Computed values

## NbCo₂Zn (Fm3̄m, cubic), (001)-plane biaxial strain: -1.2%
PBEsol+DMFT results
largest lasting moment of a d shell in the paramagnet: 0.367 μB
largest instantaneous moment of a d shell: 1.730 μB
mass enhancement of the quasiparticles: 1.640

## Sc₂CoIn (P4/mmm, tetragonal)
PET-OMat-S (machine-learned potential) results
formation energy: -0.43 eV per atom